First-principles data

| Crystal | Symmetry | Case | Method | Remark | Result | measured |
|---|---|---|---|---|---|---|
| tetragonal SnGe6Si | No. 121 | - | the study of doping limits (r2SCAN+rVV10, against HSE06's band edges) | - | p-type doping limit above the valence-band top -1.48 eV; n-type doping limit below the conduction-band bottom -0.67 eV | - |
| YNi4B | P6/mmm | - | r2SCAN | - | volume 12.2 Å³ per atom | - |
| triclinic CdLi4Ge2Te2Se5 | No. 1 | - | the study of doping limits (r2SCAN+rVV10, against HSE06's band edges) | - | n-type doping limit below the conduction-band bottom 0.96 eV; p-type doping limit above the valence-band top 0.93 eV; lower doping limit 0.93 eV | - |
| hexagonal AlZn5 | No. 194 | - | r2SCAN+rVV10 | - | volume 14.4 Å³ per atom | - |
| chalcopyrite GaLiTe2 | - | (211) facet | r2SCAN+rVV10 | - | surface energy 0.53 J/m² | - |
| triclinic Tl6SiCS7 | No. 1 | spin polarization neglected | r2SCAN+rVV10 | - | formation energy -0.39 eV per atom | - |
| La23RuO24(O2)12 | Pm | - | PBE0 | - | calculated band gap 3.70 eV | - |
| tetragonal Ni2PbO3 | No. 129 | - | r2SCAN+U | - | largest atomic moment 1.65 μB; magnetisation 0.00 T; lead of parallel spins over the best other order -89.3 meV per magnetic atom | - |
| orthorhombic TiLi4Se4 | No. 62 | - | r2SCAN+rVV10 | - | formation energy -1.36 eV per atom | - |
| trigonal TiBiLaO6 | No. 149 | - | r2SCAN+rVV10 | - | volume 14.2 Å³ per atom | - |
| monoclinic MoTeSe | No. 14 | - | rev-vdW-DF2 | - | barrier to sliding 0.70 meV/Å²; barrier to sliding, at the harder gap if there are two 0.70 meV/Å² | - |
| triclinic Cu6Ge5O18C | No. 2 | - | r2SCAN+U | - | shear modulus 26 GPa; Young's modulus 70 GPa | - |
| rhombohedral Cu2Pd3 | No. 166 | (0001) facet | RPBE | on (0001), next to Pd | barrier to splitting gaseous H2 in RPBE 0.30 eV; transition-state energy for splitting H2 in RPBE 0.30 eV; energy of H2's fragments side by side in RPBE -0.60 eV | - |
| AgNbO3 | R3c | - | r2SCAN | - | shear modulus 35 GPa; Young's modulus 97 GPa | - |
| hexagonal TaAlN2 | No. 194 | - | r2SCANh | - | formation energy -1.42 eV per atom | - |
| D022 HfGa3 | I4/mmm | (001) surface | r2SCAN | - | surface energy 1.60 J/m² | - |
| orthorhombic NiLa2Si2 | No. 63 | - | r2SCAN | - | magnetic moment 0.00 μB per atom | - |
| tetragonal BeNi2V | No. 123 | - | r2SCAN | - | volume 10.1 Å³ per atom | - |
| pyrochlore Ti2Y2O7 | No. 227 | - | r2SCAN | - | mean surface energy of the equilibrium shape 1.23 J/m²; flatness of the equilibrium shape 1; elongation of the equilibrium shape 1; sphericity of the equilibrium shape 0.93; formation energy of a 5 nm particle -3.531 eV per atom | - |
| KZr4Cu2Si4P2Se2F | I4/mmm | - | r2SCAN+rVV10 | - | density 5.07 g/cm³; energy above competing phases 66 meV/atom; cohesive energy 5.30 eV/atom; states at Fermi level 0.16 per eV per atom | - |
| Si3N4 | C2/m | - | r2SCAN | - | density 3.06 g/cm³; energy above competing phases 131 meV/atom; cohesive energy 5.89 eV/atom | Si3N4 (phase not stated): density 3.18 g/cm³ (ceramic, >99% pure); Si3N4 (α, P31c): cohesive energy 3993.2 kJ/mol |
| orthorhombic Mg14GeTe16 | No. 35 | - | r2SCAN+rVV10 | - | formation energy -0.90 eV per atom | - |
| orthorhombic MoWO6 | No. 31 | - | r2SCAN+rVV10 | - | density 6.35 g/cm³; energy above competing phases 49 meV/atom; cohesive energy 6.10 eV/atom | - |
| trigonal Zr16N17 | No. 164 | - | r2SCAN | - | shear modulus 112 GPa; Young's modulus 286 GPa | - |
| tetragonal Mg2LuGd2Si3O11N | No. 82 | - | PBEsol, at the ground state's structure | - | estimated depth of Ce³⁺'s 5d level below the conduction band 0.31 eV | - |
| monoclinic Ta6Li5Se12 | No. 8 | - | r2SCAN | - | formation energy -1.07 eV per atom | - |
| Gd3O(CO3)3(OH) | P31c | - | r2SCAN | - | bulk modulus 90 GPa | - |
| hexagonal NbTiN2 | No. 194 | - | r2SCAN | - | shear modulus 182 GPa; Young's modulus 456 GPa | - |
| monoclinic K2B3N4H | No. 14 | - | r2SCAN | - | magnetic moment 0.00 μB per atom | - |
| monoclinic Sr24Si7O40Se | No. 3 | - | r2SCAN | - | density 4.73 g/cm³; energy above competing phases 39 meV/atom; cohesive energy 5.76 eV/atom | - |
| tetragonal Nb2Hf7N9 | No. 107 | - | r2SCAN | - | magnetic moment 0.00 μB per atom | - |
| orthorhombic Si5O4N4 | No. 26 | - | HSE06 | - | calculated band gap 6.53 eV | - |